HSE06+D3(BJ) run on monoclinic HfTiVSe₆ (#8), sheet, 1-layer finished: calculated band gap = 0.00 eV
HSE03 run on tetragonal ScNi₂P₂ (#139) finished: calculated band gap = 0.00 eV
HSE06 run on hexagonal Nb₂PtAl₃ (#194) finished: calculated band gap = 0.00 eV
rVV10 run on Mg2Ga2S5 (P-3m1) finished: calculated band gap = 1.02 eV
r²SCAN run on In3Al2P3Sb2 (Cm) finished: calculated band gap = 0.90 eV
r²SCAN run on orthorhombic Hg₂Zn₃Se₄Te(010) (#44), slab thickness = 4.2 Å finished: calculated band gap = 1.24 eV
DSH run on monoclinic Cs₂Cu₂Cd₂Se₃S (#8) finished: calculated band gap = 3.69 eV
HSE12s run on rhombohedral Mo₃Co₃Al₂ (#155) finished: calculated band gap = 0.00 eV
PBEsol run on rhombohedral CoPd₃Ni₃(112̄0) (#160), slab thickness = 5.2 Å finished: calculated band gap = 0.00 eV
OFR2 run on Sr3Au2Ge2, (001) film, about 14 Å thick (on the ordered crystal's own axes), with Ca for the outermost Sr finished: calculated band gap = 0.00 eV
PBEsol run on monoclinic Pd₃AgTe (#11) finished: calculated band gap = 0.00 eV
PBEsol+D3(BJ) run on antifluorite Li2S (Fm-3m), (110) surface, 4.0 Å film finished: calculated band gap = 3.36 eV
sX-LDA run on rhombohedral KYTe₂(101̄0) (#166), slab thickness = 7.7 Å finished: calculated band gap = 0.69 eV
PBEsol+D3(BJ) run on triclinic ZnHgGe₂P₃As (#1) finished: calculated band gap = 0.47 eV
HSE06 run on tetragonal Hf₃Ti₂N₅(110) (#139), slab thickness = 8.8 Å finished: calculated band gap = 0.00 eV
HSE06 run on tetragonal Sc₃BiTe₂(001) (#139), slab thickness = 8.8 Å finished: calculated band gap = 0.00 eV